First-principles data

## gaseous PH2(OEt), name: ethoxyphosphine
binary-encounter-Bethe (BEB) theory on Hartree-Fock orbitals with an ωB97M-V threshold results
remark: not checked against measurements
total electron ionization cross section at 70 eV: 10.6 Å²
total electron ionization cross section at 100 eV: 10.3 Å²
total electron ionization cross section at 200 eV: 8.23 Å²
total electron ionization cross section at 500 eV: 4.84 Å²
total electron ionization cross section at 1000 eV: 2.93 Å²

## isolated neutral Kr–Mo atom pair, most stable electronic state found
scalar-relativistic r2SCAN results
HOMO eigenvalue at an interatomic distance of 0.7 Å: -4.68 eV
HOMO eigenvalue at an interatomic distance of 0.8 Å: -4.40 eV
HOMO eigenvalue at an interatomic distance of 0.9 Å: -4.38 eV
HOMO eigenvalue at an interatomic distance of 1 Å: -4.58 eV
HOMO eigenvalue at an interatomic distance of 1.1 Å: -4.08 eV
HOMO eigenvalue at an interatomic distance of 1.2 Å: -4.46 eV